Simulation summary

formula & system & method & remark & result \\
\hline
the reaction Ni(CH2CHCH2)(Cp)* → Ni(CH2CHCH2)* + (Cp)* on Al-terminated Ni2Al3(10-11) & - & r2SCAN+rVV10//rev-vdW-DF2 & the same calculation in rev-vdW-DF2 missed its lab check; DFT didn't follow the whole path & energy barrier for the surface reaction from the adsorbed initial state 0.67 eV; transition-state energy referenced to the vapour-phase reactant -0.59 eV \\
the reaction MoBr2* → MoBr* + Br* on Mo/Si-terminated tetragonal MoSi2(110) & - & optB88-vdW//rev-vdW-DF2 & the same calculation in rev-vdW-DF2 missed its lab check & energy barrier for the surface reaction from the adsorbed initial state 1.06 eV \\
reaction NiCp(NO)* → Ni(cyclo[CCHCHCHCH])(NO)* + H* on Si-terminated NiSi2(111) precovered with 5.2 I per nm² & 1.15 nm² cell & r2SCAN+rVV10//rev-vdW-DF2 & the same calculation in rev-vdW-DF2 missed its lab check on clean surfaces' barriers; an adsorbed state may be short-lived & energy barrier for the surface reaction from the adsorbed initial state 1.38 eV \\
the reaction CH3CH(CH2)N* → CH3CH(CH)N* + H* on Co/Si-terminated CoSi2(110) & - & r2SCAN+rVV10//rev-vdW-DF2 & the same calculation in rev-vdW-DF2 missed its lab check & energy barrier for the surface reaction from the adsorbed initial state 0.47 eV \\
reaction Al(C2H5)* → Al* + C2H5* on Al-terminated Al3Ti(110) precovered with 10.7 C per nm² & 1.4 nm² cell & optB88-vdW//rev-vdW-DF2 & the same calculation in rev-vdW-DF2 missed its lab check on clean surfaces' barriers; the surface itself rearranges; the layer has a lower arrangement that the search missed; may include a further rebuilding of the surface & energy barrier for the surface reaction from the adsorbed initial state 0.82 eV \\
reaction MoO2(acac)2* → MoO2(CH3C(O)CHC(CH2)O)(acac)* + H* on Mo(321) precovered with 7.8 H per nm² & 1.67 nm² cell, acac: acetylacetonate & optB88-vdW//rev-vdW-DF2 & the same calculation in rev-vdW-DF2 missed its lab check on clean surfaces' barriers; the barrier may be far too high, as the path may not begin at the reactant's lowest pose; further bonds break past the saddle & energy barrier for the surface reaction from the adsorbed initial state 0.94 eV; transition-state energy referenced to the vapour-phase reactant -5.12 eV \\
the reaction Ti(cyclo[CCHCHCHCHCH])(C6H6)* → Ti(C6H6)* + cyclo[CCHCHCHCHCH]* on Si-terminated TiSi(210) (axes b < c < a) & - & r2SCAN+rVV10//rev-vdW-DF2 & the same calculation in rev-vdW-DF2 missed its lab check; an adsorbate's ring lies on the surface, and has nearly left its metal; the saddle has no imaginary mode on a rigid slab & energy barrier for the surface reaction from the adsorbed initial state 0.35 eV \\
conversion of cyclo[C(CH3)(SiCl3)CHCHCHCH]* to cyclo[C(CH3)(SiCl2)CHCHCHCH]* plus Cl* on the (210)-oriented, Si-terminated HfSi slab (axes b < c < a) & - & optB88-vdW//rev-vdW-DF2 & the same calculation in rev-vdW-DF2 missed its lab check & energy barrier for the surface reaction from the adsorbed initial state 0.77 eV; transition-state energy referenced to the vapour-phase reactant -0.44 eV \\
reaction Ni(CH3N(CH3)CH2CHN(CH3)CH3)Cl2* → NiCl2* + CH3N(CH3)CH2CHN(CH3)CH3* on Ni-terminated δ-Ni2Si(100) (axes b < a < c) & - & rev-vdW-DF2 & this method missed its lab check & energy barrier for the surface reaction from the adsorbed initial state 0.08 eV \\
surface reaction HCOOH(ads) → HCOO(ads) + H(ads) on Ir(211) precovered with 1.6 ethylcyclopentadienyl groups per nm² & 1.82 nm² cell & r2SCAN+rVV10//rev-vdW-DF2 & the same calculation in rev-vdW-DF2 missed its lab check on clean surfaces' barriers & energy barrier for the surface reaction from the adsorbed initial state 0.13 eV; Ea,rev (from separately adsorbed products) 1.51 eV \\
the reaction (CH3)3CNH2* → CH3C(CH2)(CH3)NH2* + H* on Ru(0001) precovered with 1.9 (Cp) per nm² & 1.59 nm² cell & RPBE//rev-vdW-DF2 & the reactant is unbound in this method, so this means little & energy barrier for the surface reaction from the adsorbed initial state 0.98 eV \\
the reaction Al(CH3)F2* → Al(CH3)F* + F* on Al-terminated NiAl(100) & - & RPBE//rev-vdW-DF2 & - & energy barrier for the surface reaction from the adsorbed initial state 0.32 eV; transition-state energy referenced to the vapour-phase reactant -1.51 eV \\
RuH(PF3)2(ads) → Ru(PF3)2(ads) + H(ads) on RuAl(110) with mixed Al/Ru termination & - & RPBE//rev-vdW-DF2 & the saddle has no imaginary mode on a rigid slab & energy barrier for the surface reaction from the adsorbed initial state 0.00 eV \\
dissociation of adsorbed CH2CCHCHCHCHCC into adsorbed CCHCHCHCHCC and CH2 on the (101) surface of θ-CuAl2, Al/Cu-terminated & - & r2SCAN+rVV10//rev-vdW-DF2 & the same calculation in rev-vdW-DF2 missed its lab check; a much lower path may exist & energy barrier for the surface reaction from the adsorbed initial state 1.60 eV \\
transfer of one chlorine atom from Al(CH3)2Cl* to the surface, leaving Al(CH3)2*, on Al/Sc-terminated Al3Sc(111) at an initial coverage of 16.4 Al* per nm² & 1.16 nm² cell & rev-vdW-DF2 & this method missed its lab check on clean surfaces' barriers; the surface itself rearranges; an adsorbed state may be short-lived & energy barrier for the surface reaction from the adsorbed initial state 0.35 eV \\
*CH3CH2C → *CH3CHC + *H on Mo5Si3(110) (Si-terminated) & - & RPBE//rev-vdW-DF2 & - & energy barrier for the surface reaction from the adsorbed initial state 0.56 eV \\
reaction Ta(CH3)3Cl2* → Ta(CH2)(CH3)2Cl2* + H* on Al-terminated Al3Ta(110) precovered with 17.2 H per nm² & 1.4 nm² cell & r2SCAN+rVV10//rev-vdW-DF2 & the same calculation in rev-vdW-DF2 missed its lab check on clean surfaces' barriers; the surface itself rearranges; the layer rearranges into a higher form than its reference, and a lower one may exist; the search may have missed a lower arrangement of the layer; may include a further rebuilding of the surface; a lower path may have been missed & energy barrier for the surface reaction from the adsorbed initial state 1.72 eV; transition-state energy referenced to the vapour-phase reactant 0.81 eV \\
the reaction Ni(CH2CHCH2)(Cp)* → Ni(CH2CHCH)(Cp)* + H* on Ni/Si-terminated NiSi(010) (axes b < a < c) & - & rev-vdW-DF2 & this method missed its lab check & energy barrier for the surface reaction from the adsorbed initial state 0.91 eV; transition-state energy referenced to the vapour-phase reactant -1.76 eV \\
the reaction Rh(EtCp)(chd)* → Rh(cyclo[CH2CHCHCHCHCH])(EtCp)* + H* on Rh(211) precovered with 1.1 (EtCp) per nm² & 1.78 nm² cell, chd: 1,3-cyclohexadiene & optB88-vdW//rev-vdW-DF2 & the same calculation in rev-vdW-DF2 missed its lab check on clean surfaces' barriers; an adsorbate's ring lies on the surface, and has nearly left its metal & energy barrier for the surface reaction from the adsorbed initial state 0.66 eV \\
the reaction HfH(cyclo[CCHCHCHCH])CpCl* → HfH(cyclo[CCHCHCHCH])Cl* + (Cp)* on Hf/N-terminated HfN(100) & - & r2SCAN+rVV10//rev-vdW-DF2 & the same calculation in rev-vdW-DF2 missed its lab check; the barrier may be far too high, as the path may not begin at the reactant's lowest pose; the saddle is mainly another motion than the bond's breaking & energy barrier for the surface reaction from the adsorbed initial state 0.88 eV \\
Si2H6* → 2 SiH3* on mixed Co/Si-terminated CoSi(100) with 3.4 CO/nm² preadsorbed & 1.17 nm² cell & r2SCAN+rVV10//rev-vdW-DF2 & the same calculation in rev-vdW-DF2 missed its lab check on clean surfaces' barriers; it may split as it lands; the slab's lower magnetic state isn't used & energy barrier for the surface reaction from the adsorbed initial state 0.51 eV \\
AlH3F* → AlH2F* + H* step on Al-terminated D0₂₃-ZrAl3(110) & - & optB88-vdW//rev-vdW-DF2 & the same calculation in rev-vdW-DF2 missed its lab check; the saddle is mainly another motion than the bond's breaking & energy barrier for the surface reaction from the adsorbed initial state 0.09 eV \\
reaction TiBr4* → TiBr3* + Br* on Al-terminated γ-TiAl(110) precovered with 6.6 C2H5 per nm² & 1.37 nm² cell & rev-vdW-DF2 & this method missed its lab check on clean surfaces' barriers; the surface itself rearranges; the program warned about an electronic state; the barrier may be too high, as the path starts above the reactants' lowest state; the layer rearranges into a higher form than its reference, and a lower one may exist; may include a further rebuilding of the surface & energy barrier for the surface reaction from the adsorbed initial state 2.07 eV \\
surface reaction CH3CHCH2_ads → CH3CHCH_ads + H_ads on C54-type TiSi2(131) terminated by both Si and Ti atoms (axis convention a < b < c) & - & optB88-vdW//rev-vdW-DF2 & the same calculation in rev-vdW-DF2 missed its lab check & energy barrier for the surface reaction from the adsorbed initial state 0.90 eV; transition-state energy referenced to the vapour-phase reactant -0.37 eV \\
reaction Si2H6* → 2 SiH3* on Si-terminated PtSi(011) (axes b < a < c) precovered with 15.8 Si per nm² & 1.58 nm² cell & optB88-vdW//rev-vdW-DF2 & the same calculation in rev-vdW-DF2 missed its lab check on clean surfaces' barriers; the search may have missed a lower arrangement of the layer & energy barrier for the surface reaction from the adsorbed initial state 1.04 eV; transition-state energy referenced to the vapour-phase reactant 0.54 eV; transition-state energy relative to that on the clean surface, both referenced to the gas phase 0.34 eV \\
Si2Cl6* → SiCl2SiCl3* + Cl* on NbSi2(10-12), Si-terminated, 3.9 CH3O nm⁻² precoverage & 1.53 nm² cell & RPBE//rev-vdW-DF2 & the surface itself rearranges; the layer rearranges into a higher form than its reference, and a lower one may exist; an adsorbed state may be short-lived; the reactant is unbound in this method, so this means little & energy barrier for the surface reaction from the adsorbed initial state 0.66 eV \\
the reaction SiHF2* → SiHF* + F* on Pt(111) & - & optB88-vdW//rev-vdW-DF2 & the same calculation in rev-vdW-DF2 missed its lab check & energy barrier for the surface reaction from the adsorbed initial state 1.72 eV \\
reaction Mo(N(CH3)2)2N* → Mo(N(CH3)2)2* + N* on Mo/N-terminated β-Mo2N(001) & - & RPBE//rev-vdW-DF2 & - & energy barrier for the surface reaction from the adsorbed initial state 1.48 eV \\
reaction NH* → H* + N* on Al/Cu-terminated η2-CuAl(001) (axes b < c < a) & - & optB88-vdW//rev-vdW-DF2 & the same calculation in rev-vdW-DF2 missed its lab check & energy barrier for the surface reaction from the adsorbed initial state 1.77 eV \\